First-principles data

low-density amorphous InGaZnO4 (4.75 g/cm³), In atom (bonded to 5 O; 3.84 Å from the defect) at interstitial H (charge +1; as a hydroxyl; nearest metals Ga at 2.4 Å, Zn at 2.6 Å, Ga at 3.2 Å, In at 3.2 Å and Ga at 3.4 Å) | LAK on r²SCAN geometries (remark: such values missed their lab check, which had only other elements; a learned potential made the glass; includes a lasting rearrangement of the glass) | ¹¹⁵In C_Q 228 MHz